Computed values

| formula | symmetry | system | functional | remark | result | experiment |
|---|---|---|---|---|---|---|
| CsF12K3Mg4 | Cmcm, #63 | - | HSE06 | - | calculated band gap 8.48 eV | - |
| GeMg6Se8 | Fm-3m, #225 | - | HSE06 | - | calculated least direct gap 0.83 eV | - |
| B2FeNiW2(112) surface | Pmn21, #31 | - | r²SCAN | - | surface energy 3.13 J/m2 | - |
| pyrochlore lutetium digermanate | - | ion: H, by: interstitial, directions: 3 | a search for hops corrected in HSE06 (with a learned potential, which alone relaxed some or all structures) | - | migration barrier for interstitial H in all three directions, by HSE06 0.69 eV | - |
| iron(III) arsenate | P-1, #2 | - | r2SCAN+U | - | density 3.92 g/cm³; energy above competing phases -31 meV/atom | FeAsO4 (monoclinic, P21/c): density 4.32 g/cm³ (single crystal, specific gravity) |
| Ag6BiCO11 | Imm2, #44 | - | r2SCAN+rVV10 | - | magnetic moment 0.03 μB/atom | - |
| SbSe6Si2Tl | C2/c, #15 | - | HSE06 | - | calculated band gap 2.08 eV | - |
| AlMg8Sc3 | P-3m1, #164 | - | r²SCAN | - | density 2.21 g/cm³; energy above competing phases 35 meV/atom; cohesive energy 2.52 eV/atom; states at Fermi level 0.55 per eV per atom | - |
| MnNi4Zr(210) surface | F-43m, #216 | - | r²SCAN | - | surface energy 2.41 J/m2 | - |
| ScZrP2 | I41/amd | - | r²SCAN | - | density 4.43 g/cm³; energy above competing phases 4 meV/atom; cohesive energy 5.75 eV/atom; states at Fermi level 0.36 per eV per atom | - |
| NaNi3O6 | C2/m, #12 | - | r2SCAN+U | the magnetic order is undecided | magnetic moment 0.10 μB/atom | - |
| CuF6Na3 | R-3, #148 | - | r2SCAN+U | - | flatness of the equilibrium shape 1; elongation of the equilibrium shape 1.04 | - |
| Nd2O4Sr(130) surface | Cmcm, #63 | - | RPBE | - | adsorption energy of C by RPBE 4.54 eV | - |
| BaGeN2(001) surface | I-42d, #122 | - | r2SCAN+rVV10 | - | surface energy 1.37 J/m2 | - |
| MnO3Ra2 | Pnma, #62 | - | r2SCAN+U | - | density 8.04 g/cm³; energy above competing phases 35 meV/atom | - |
| AsGe2Ir3K2 | Cmcm, #63 | - | r²SCAN | - | magnetic moment 0.00 μB/atom | - |